{"formula": "AgCdAlTe3", "sg": "#20", "case": "carriers: holes", "xc": "HSE06", "hole mass in HSE06, in the lightest direction [mₑ]": 0.50, "hole mass in HSE06, in the heaviest direction [mₑ]": 0.69, "assured density-of-states mass of the holes in HSE06 [mₑ]": 0.54, "complexity factor of the holes in HSE06": 0.9, "assured complexity factor of the holes in HSE06": 0.9, "least vertical distance from the holes' band to the next, near its edge, in HSE06 [eV]": 0.04}
{"formula": "ScInO3", "sg": "#148", "case": "carriers: holes", "xc": "HSE06", "hole mass in HSE06, in the lightest direction [mₑ]": 2.22, "hole mass in HSE06, in the heaviest direction [mₑ]": 2.34, "assured density-of-states mass of the holes in HSE06 [mₑ]": 6.92, "complexity factor of the holes in HSE06": 8.0, "assured complexity factor of the holes in HSE06": 7.0, "least vertical distance from the holes' band to the next, near its edge, in HSE06 [eV]": 0.01}
{"formula": "CuHgInTe3", "sg": "#20", "case": "carriers: holes", "xc": "HSE06", "hole mass in HSE06, in the lightest direction [mₑ]": 0.43, "hole mass in HSE06, in the heaviest direction [mₑ]": 0.47, "assured density-of-states mass of the holes in HSE06 [mₑ]": 0.37, "complexity factor of the holes in HSE06": 0.8, "assured complexity factor of the holes in HSE06": 0.8, "least vertical distance from the holes' band to the next, near its edge, in HSE06 [eV]": 0.05}
{"formula": "GeSiTe3", "sg": "P21/c", "case": "carriers: holes", "xc": "HSE06", "hole mass in HSE06, in the lightest direction [mₑ]": 0.65, "hole mass in HSE06, in the heaviest direction [mₑ]": 3.21, "assured density-of-states mass of the holes in HSE06 [mₑ]": 2.70, "complexity factor of the holes in HSE06": 3.9, "assured complexity factor of the holes in HSE06": 3.5, "least vertical distance from the holes' band to the next, near its edge, in HSE06 [eV]": 0.05}
{"formula": "K2TaNiSe4", "sg": "#15", "case": "carriers: holes", "xc": "HSE06", "remark": "without spin-orbit coupling", "hole mass in HSE06, in the lightest direction [mₑ]": 1.29, "hole mass in HSE06, in the heaviest direction [mₑ]": 33.54, "assured density-of-states mass of the holes in HSE06 [mₑ]": 5.12, "complexity factor of the holes in HSE06": 1.7, "assured complexity factor of the holes in HSE06": 1.7, "least vertical distance from the holes' band to the next, near its edge, in HSE06 [eV]": 0.01}
{"formula": "Ga4SnSb2Se", "sg": "#82", "case": "carriers: holes", "xc": "HSE06", "hole mass in HSE06, in the lightest direction [mₑ]": 0.17, "hole mass in HSE06, in the heaviest direction [mₑ]": 0.46, "assured density-of-states mass of the holes in HSE06 [mₑ]": 0.18, "complexity factor of the holes in HSE06": 0.7, "assured complexity factor of the holes in HSE06": 0.7, "least vertical distance from the holes' band to the next, near its edge, in HSE06 [eV]": 0.15}
{"formula": "Be15SnTe8S8", "sg": "#5", "case": "carriers: holes", "xc": "HSE06", "hole mass in HSE06, in the lightest direction [mₑ]": 1.41, "hole mass in HSE06, in the heaviest direction [mₑ]": 2.98, "assured density-of-states mass of the holes in HSE06 [mₑ]": 2.13, "complexity factor of the holes in HSE06": 1.2, "assured complexity factor of the holes in HSE06": 1.2, "least vertical distance from the holes' band to the next, near its edge, in HSE06 [eV]": 1.20}
{"formula": "Zn2SnSiN4", "sg": "#7", "case": "carriers: holes", "xc": "HSE06", "hole mass in HSE06, in the lightest direction [mₑ]": 0.75, "hole mass in HSE06, in the heaviest direction [mₑ]": 1.55, "assured density-of-states mass of the holes in HSE06 [mₑ]": 0.94, "complexity factor of the holes in HSE06": 1.0, "assured complexity factor of the holes in HSE06": 1.0, "least vertical distance from the holes' band to the next, near its edge, in HSE06 [eV]": 0.07}
{"formula": "Ca3MgTe4", "sg": "Cmmm", "case": "carriers: holes", "xc": "HSE06", "hole mass in HSE06, in the lightest direction [mₑ]": 0.50, "hole mass in HSE06, in the heaviest direction [mₑ]": 0.58, "assured density-of-states mass of the holes in HSE06 [mₑ]": 0.61, "complexity factor of the holes in HSE06": 1.2, "assured complexity factor of the holes in HSE06": 1.2, "least vertical distance from the holes' band to the next, near its edge, in HSE06 [eV]": 0.02}
{"formula": "stannite Cu2CdSnTe4", "case": "carriers: holes", "xc": "HSE06", "hole mass in HSE06, in the lightest direction [mₑ]": 0.41, "hole mass in HSE06, in the heaviest direction [mₑ]": 0.46, "assured density-of-states mass of the holes in HSE06 [mₑ]": 0.51, "complexity factor of the holes in HSE06": 1.2, "assured complexity factor of the holes in HSE06": 1.2, "least vertical distance from the holes' band to the next, near its edge, in HSE06 [eV]": 0.02}
{"formula": "GeAs2", "sg": "Pbam", "case": "carriers: holes", "xc": "HSE06", "hole mass in HSE06, in the lightest direction [mₑ]": 0.33, "hole mass in HSE06, in the heaviest direction [mₑ]": 1.09, "assured density-of-states mass of the holes in HSE06 [mₑ]": 0.82, "complexity factor of the holes in HSE06": 2.0, "assured complexity factor of the holes in HSE06": 1.7, "least vertical distance from the holes' band to the next, near its edge, in HSE06 [eV]": 0.00}
{"formula": "CdAl4As4S", "sg": "#31", "case": "carriers: holes", "xc": "HSE06", "hole mass in HSE06, in the lightest direction [mₑ]": 0.26, "hole mass in HSE06, in the heaviest direction [mₑ]": 12.49, "assured density-of-states mass of the holes in HSE06 [mₑ]": 0.65, "complexity factor of the holes in HSE06": 1.4, "assured complexity factor of the holes in HSE06": 1.4, "least vertical distance from the holes' band to the next, near its edge, in HSE06 [eV]": 0.06}
{"formula": "Ba3OsN3", "sg": "P63/m", "case": "carriers: holes", "xc": "HSE06", "remark": "without spin-orbit coupling", "hole mass in HSE06, in the lightest direction [mₑ]": 0.80, "hole mass in HSE06, in the heaviest direction [mₑ]": 2.50, "assured density-of-states mass of the holes in HSE06 [mₑ]": 0.78, "complexity factor of the holes in HSE06": 2.0, "assured complexity factor of the holes in HSE06": 0.8, "least vertical distance from the holes' band to the next, near its edge, in HSE06 [eV]": 0.25}
{"formula": "Cd5TeS4", "sg": "#82", "case": "carriers: holes", "xc": "HSE06", "hole mass in HSE06, in the lightest direction [mₑ]": 0.98, "hole mass in HSE06, in the heaviest direction [mₑ]": 1.11, "assured density-of-states mass of the holes in HSE06 [mₑ]": 0.95, "complexity factor of the holes in HSE06": 0.9, "assured complexity factor of the holes in HSE06": 0.9, "least vertical distance from the holes' band to the next, near its edge, in HSE06 [eV]": 0.05}
{"formula": "Cu2CdGeTe2S2", "sg": "Fmm2", "case": "carriers: holes", "xc": "HSE06", "hole mass in HSE06, in the lightest direction [mₑ]": 0.21, "hole mass in HSE06, in the heaviest direction [mₑ]": 1.99, "assured density-of-states mass of the holes in HSE06 [mₑ]": 0.51, "complexity factor of the holes in HSE06": 1.2, "assured complexity factor of the holes in HSE06": 1.2, "least vertical distance from the holes' band to the next, near its edge, in HSE06 [eV]": 0.22}